Calculated properties

Within transition-state theory on optB88-vdW//r²SCAN+rVV10, the reaction Mo(cht)(CO)3 → Mo(cht)(CO)2* + CO (Mo(cht)(CO)3 = tricarbonyl(cycloheptatriene)molybdenum) at a full inhibitor layer of butylphosphonic acid (bound by BuPO3H2 + OH* → PC4H10O3* + H2O; 3.4 per nm²) on amorphous SiO2 film surface with an areal OH density of 4.1/nm² (in-plane cell area 1.45 nm², pressure of the gas 10 Pa) (remark: not checked against measurements; from a constrained structure, not a true saddle; one patch of a glass that a learned potential made; the slab has a lower form; with estimated vibrations) is found to have a log10 of the rate constant from the adsorbed state in s⁻¹ at 250 °C of -23.8.